α-Al$_2$O$_3$ (R-3c), O monovacancy next to a Zn-on-Al substitution (VO–ZnAl), charge +2, spin 1/2, about C1 symmetry, nucleus: O with 4 Al at 1.87 to 1.96 Å, 3.77 Å from the atom with the most spin
functional: r²SCAN on HSE06 geometries
¹⁷O quadrupole coupling constant: 2.33 MHz
spin density integrated over the atom's Voronoi cell: 0.028 electrons